DFT results

AlGa3P4 (P-43m), tin substituting for gallium, 1 in 12 by GGA-PBE (remark: doubtful: it includes the strain energy of another functional's geometry) → substitution energy 1.81 eV
PbSnSe2 (R-3m), indium substituting for lead, 1 in 7 by GGA-PBE (remark: doubtful) → substitution energy 0.51 eV
SnS2 (I4_1/amd), bromine substituting for sulfur, 1 in 16 by GGA-PBEsol → substitution energy -0.40 eV
WMoSe4 (P-6m2), antimony substituting for tungsten, 1 in 4 by rev-vdW-DF2 → substitution energy 4.36 eV
InAlSb2 (R3m), germanium substituting for aluminum, under +0.75% of biaxial strain in the (0001) plane ({111} on the underlying cubic axes), 1 in 7 by GGA-PBEsol → substitution energy 0.99 eV
WTaTe4 (P-6m2), Fe substituting for Ta, 1 in 4 by LDA (remark: doubtful: it includes the strain energy of another functional's geometry) → substitution energy 0.67 eV
ZrTiSi4 (F222), niobium substituting for zirconium, 1 in 6 by r²SCAN → substitution energy -0.26 eV
SnGe2 (P3m1), indium substituting for germanium (next to 4 Ge), 1 in 16 by GGA-PBEsol → substitution energy 0.17 eV
CdPbSSe (R3m), indium substituting for cadmium, 1 in 7 by PBE+D3(BJ) (remark: doubtful: it includes the strain energy of another functional's geometry) → substitution energy 0.32 eV
LaCu2In (Fm-3m), Pt substituting for Cu, 1 in 16 by GGA-PBE (remark: doubtful: it includes the strain energy of another functional's geometry) → substitution energy -0.81 eV
Al2CS (P3m1), tin substituting for aluminum (4-fold site), 1 in 18 by PET-OMat-S+D3(BJ) (machine-learned potential) → substitution energy 2.75 eV
WC-type NbN, chlorine substituting for nitrogen, 1 in 18 by GGA-PBEsol → substitution energy 4.48 eV
Sc2InN3 (Immm), sulfur substituting for nitrogen (site 1 of 2), under +2.4% of biaxial strain in the (001) plane ({110} on the underlying cubic axes), 1 in 15 by MACE-MPA-0 (machine-learned potential) → substitution energy 0.74 eV
In3GaP4 (Amm2), arsenic substituting for phosphorus (next to 2 Ga and 2 In), under +2.25% of biaxial strain in the (001) plane, 1 in 16 by LDA (remark: doubtful: it includes the strain energy of another functional's geometry) → substitution energy -0.05 eV
RuCo4Si10 (C2/m), Pd substituting for Co (site 1 of 2), 1 in 8 by GGA-PBE → substitution energy 0.55 eV
PbAs2O6 (P-31m), germanium substituting for arsenic, 1 in 6 by GGA-PBE (remark: doubtful: it includes the strain energy of another functional's geometry) → substitution energy -0.15 eV